{"formula": "Mn3Ti2Ge", "sg": "No. 194", "xc": "r²SCAN", "site moments (Ti) [μB]": -0.68}
{"formula": "In2IrBa", "sg": "No. 63", "xc": "r²SCAN", "elastic constant (C11) [GPa]": 99.2, "elastic constant (C12) [GPa]": 28.6, "elastic constant (C13) [GPa]": 73.5, "elastic constant (C22) [GPa]": 52.8, "elastic constant (C23) [GPa]": 30.1, "elastic constant (C33) [GPa]": 97.5}